Calculated properties

1. LaNiB2 (Amm2): DFT (r2SCAN) density of states within about 0.4 eV of the Fermi level 0.516 states/eV per atom, shear modulus (Hill average) 50.74 GPa, Young's modulus (Hill average) 133.2 GPa, highest zone-centre vibration of the computed cell 1013 cm⁻¹, Poisson's ratio (Hill average) 0.312, longitudinal speed of sound in a polycrystal 5.619 km/s
2. PbCdGeO4 (Pmc21), +1.6% biaxial strain in the (100) plane: MN15-L density of states within about 0.4 eV of the Fermi level 0.098 states/eV per atom
3. Ru6WNbSi4 (I4/mmm): DFT (r2SCAN) density of states within about 0.4 eV of the Fermi level 0.464 states/eV per atom, shear modulus (Hill average) 123.2 GPa, Young's modulus (Hill average) 322.9 GPa, highest zone-centre vibration of the computed cell 423.6 cm⁻¹, energy of mixing from WRu3Si2 and NbRu3Si2 in the P4/mmm structure -1.132 meV/atom, Poisson's ratio (Hill average) 0.310
4. MoVTa10 (C2/m): DFT-LDA density of states within about 0.4 eV of the Fermi level 1.266 states/eV per atom
5. Al2V3Nb3 (I4mm): r2SCAN+rVV10 density of states within about 0.4 eV of the Fermi level 0.745 states/eV per atom, energy of mixing from V3Al and Nb3Al in the P4/mmm structure 50.99 meV/atom
6. NbSn3S8 (P-3m1): TPSS density of states within about 0.4 eV of the Fermi level 0.293 states/eV per atom
7. In4B2As3Sb3 (P3m1): DFT (r2SCAN) density of states within about 0.4 eV of the Fermi level 0.119 states/eV per atom
8. AuMgSrGe2 (I-4m2): BLYP density of states within about 0.4 eV of the Fermi level 0.240 states/eV per atom
9. GaIn2Co3Sc6 (Cmmm): hybrid DFT (HSE06) density of states within about 0.4 eV of the Fermi level 0.333 states/eV per atom, spin polarisation near the Fermi level 12.98 %, largest spin moment on one atom 1.837 μB
10. Ga5Sc4Si3 (Cm): hybrid DFT (HSE06) density of states within about 0.4 eV of the Fermi level 0.412 states/eV per atom, highest zone-centre vibration of the computed cell 324.9 cm⁻¹
11. Pd3TiSi8 (Pm-3m), on the lattice of NiPd3Si8: DFT (PBEsol) density of states within about 0.4 eV of the Fermi level 0.403 states/eV per atom
12. AuLa2 (Pnnm), on the lattice of La2Ir: BEEF-vdW density of states within about 0.4 eV of the Fermi level 1.649 states/eV per atom
13. TiZr2Y3N6 (C2/m): AM05 density of states within about 0.4 eV of the Fermi level 0.296 states/eV per atom
14. Mn4CaSrP4 (Cmmm): DFT (r2SCAN) (remark: doubtful: it relaxed to a cell whose proportions differ from the given one's by over 8%) density of states within about 0.4 eV of the Fermi level 0.504 states/eV per atom, spin polarisation near the Fermi level -21.77 %, highest zone-centre vibration of the computed cell 383.7 cm⁻¹, largest spin moment on one atom 2.115 μB
15. PtLaSi3 (Fmm2): DFT (PBEsol) density of states within about 0.4 eV of the Fermi level 0.306 states/eV per atom
16. WMo3O8 (Pm-3m): DFT (PBEsol) density of states within about 0.4 eV of the Fermi level 0.370 states/eV per atom, spin polarisation near the Fermi level -72.84 %, shear modulus (Hill average) 141.7 GPa, Young's modulus (Hill average) 366.8 GPa, largest spin moment on one atom 1.310 μB, Poisson's ratio (Hill average) 0.294
17. HfTa2Zr3N6 (P-6m2): optB86b-vdW density of states within about 0.4 eV of the Fermi level 0.364 states/eV per atom
18. Rh2SrAs2 (P3221): DFT (PBEsol) density of states within about 0.4 eV of the Fermi level 0.299 states/eV per atom
19. Cu2Ba (Cmmm): optB88-vdW density of states within about 0.4 eV of the Fermi level 0.439 states/eV per atom
20. Sn2Pb3Si3 (Amm2): N12 density of states within about 0.4 eV of the Fermi level 0.261 states/eV per atom
21. Pb2Sn4SiC (I-4): MS2 density of states within about 0.4 eV of the Fermi level 0.195 states/eV per atom
22. 1T-PtSe2 (P-3m1): r2SCAN+rVV10 density of states within about 0.4 eV of the Fermi level 0.185 states/eV per atom
23. Ti3Mo2Zr3C8 (P3m1): DFT-LDA density of states within about 0.4 eV of the Fermi level 0.539 states/eV per atom
24. CaSrSb4 (P-1), -1% biaxial strain in the (001) plane: DFT (r2SCAN) density of states within about 0.4 eV of the Fermi level 0.243 states/eV per atom, energy relative to the unstrained cell 1.556 meV/atom, mean in-plane stress, positive in tension -0.825 GPa